Calculated properties

[r2SCAN meta-GGA] NbY/a-ZrO2 (remark: a learned potential made the glass; this method failed a lab check: effective work function on HfO₂): effective work function = 3.61 eV
[r2SCAN meta-GGA] Zr3Cd/a-SiO2 (remark: a learned potential made the glass): effective work function = 3.62 eV, work function of the parted electrode = 3.64 eV, unrelaxed work of separation = 1.39 J/m²
[r2SCAN meta-GGA] Au3Zr/a-ZrO2 (remark: a learned potential made the glass; this method failed a lab check: effective work function on HfO₂): effective work function = 4.01 eV
[r2SCAN meta-GGA] Nb3Zr/a-SiO2 (remark: a learned potential made the glass): effective work function = 3.66 eV, work function of the parted electrode = 3.54 eV, unrelaxed work of separation = 2.40 J/m²
[r2SCAN meta-GGA] Cr3Hf on amorphous HfO2 (remark: a learned potential made the glass; this method failed a lab check: effective work function on HfO₂): effective work function = 3.72 eV
[r2SCAN meta-GGA] PbSn/a-ZrO2 (remark: a learned potential made the glass; this method failed a lab check: effective work function on HfO₂): effective work function = 4.29 eV
[r2SCAN meta-GGA] W3Rh on amorphous ZrO2 (remark: a learned potential made the glass; this method failed a lab check: effective work function on HfO₂): effective work function = 4.17 eV
[r2SCAN meta-GGA] CaSr/a-HfO2 (remark: a learned potential made the glass; this method failed a lab check: effective work function on HfO₂): effective work function = 3.16 eV
[r2SCAN meta-GGA] Be/a-Al2O3 (remark: a learned potential made the glass; this method failed a lab check: effective work function on HfO₂): effective work function = 3.63 eV
[r2SCAN meta-GGA] GaHf/a-ZrO2 (remark: a learned potential made the glass; this method failed a lab check: effective work function on HfO₂): effective work function = 3.80 eV
[r2SCAN meta-GGA] VZr on amorphous ZrO2 (remark: a learned potential made the glass; this method failed a lab check: effective work function on HfO₂): effective work function = 3.75 eV
[r2SCAN meta-GGA] Nb3Zr/a-ZrO2 (remark: a learned potential made the glass; this method failed a lab check: effective work function on HfO₂): effective work function = 3.77 eV
[r2SCAN meta-GGA] Mo3Ta on amorphous Al2O3 (remark: a learned potential made the glass; this method failed a lab check: effective work function on HfO₂): effective work function = 3.95 eV
[r2SCAN meta-GGA] Ti3Pd/a-Al2O3 (remark: a learned potential made the glass; this method failed a lab check: effective work function on HfO₂): effective work function = 3.83 eV
[r2SCAN meta-GGA] Fe3In/a-Al2O3 (remark: a learned potential made the glass; this method failed a lab check: effective work function on HfO₂): effective work function = 4.25 eV
[r2SCAN meta-GGA] CoPt/a-Al2O3 (remark: a learned potential made the glass; this method failed a lab check: effective work function on HfO₂): effective work function = 5.00 eV